Sc3Ni2Zn (P4/mmm), +2.4% biaxial strain in the (100) plane by DFT-HSE06 -> lowest q = 0 optical phonon frequency ν_opt (minus sign if imaginary) 88.73 1/cm